HSE run on As2CaCd2 (space group P-3m1, no. 164) finished: net magnetic moment μ = 0.00 μB per atom
r²SCAN run on CSc3Zn (space group Pm-3m, no. 221) finished: net magnetic moment μ = 0.18 μB per atom
r²SCAN run on P4Rh4Ru3 (space group P-6m2, no. 187) (remark: the magnetic order is undecided) finished: net magnetic moment μ = 0.00 μB per atom
HSE run on CsLuO2 (space group P63/mmc) finished: net magnetic moment μ = 0.00 μB per atom